According to RPBE//rev-vdW-DF2, the reaction Mo(PhMe)2* → Mo(cyclo[C(CH2)CHCHCHCHCH])(PhMe)* + H* on Mo(110) precovered with 1.1 PhMe per nm² (1.75 nm² cell) (remark: the barrier may be far too high, as the path may not begin at the reactant's lowest pose; any barrier to entering the layer is left out) has an E$_{TS}$ − E(gas-phase reactant) of 1.03 eV. According to r2SCAN+rVV10//rev-vdW-DF2, the reaction Ru(EtCp)2* → Ru(cyclo[C(CH2CH3)CCHCHCH])(EtCp)* + H* on Ru(10-15) precovered with 5.9 NH per nm² (1.69 nm² cell) (remark: the same calculation in rev-vdW-DF2 missed its lab check on clean surfaces' barriers; the layer rearranges into a higher form than its reference, and a lower one may exist; the search may have missed a lower arrangement of the layer; the barrier may be too low, as DFT didn't follow the whole path) has an E$_{TS}$ − E(gas-phase reactant) of -1.40 eV and a transition-state energy relative to that on the clean surface, both referenced to the gas phase of 1.62 eV. At the optB88-vdW//rev-vdW-DF2 level, the formation of CH$_{2}$OH* and H* from CH$_{3}$OH* on the Rh(211) slab with Cp preadsorbed at a surface density of 1.7 nm⁻² (simulation cell of 1.78 nm² in the surface plane) (remark: the same calculation in rev-vdW-DF2 missed its lab check on clean surfaces' barriers; the search may have missed a lower arrangement of the layer; any barrier to entering the layer is left out) shows an E$_{TS}$ − E(gas-phase reactant) of -0.13 eV. At the r2SCAN+rVV10//rev-vdW-DF2 level, adsorbed HCOOH → adsorbed CHOH + adsorbed O on Ir(111) bearing 2.5 Me-amd ligands per nm² (1.61 nm² cell, Me-amd: N,N'-dimethylacetamidinate) (remark: the same calculation in rev-vdW-DF2 missed its lab check on clean surfaces' barriers; any barrier to entering the layer is left out) shows an E$_{TS}$ − E(gas-phase reactant) of -0.08 eV. At the RPBE//rev-vdW-DF2 level, SiH$_{2}$I$_{2}$* → SiHI$_{2}$* + H* on Cl-precovered Ni/Si-terminated NiSi(111) (6.9 Cl/nm²) (simulation cell of 1.16 nm² in the surface plane) shows an E$_{TS}$ − E(gas-phase reactant) of 2.02 eV.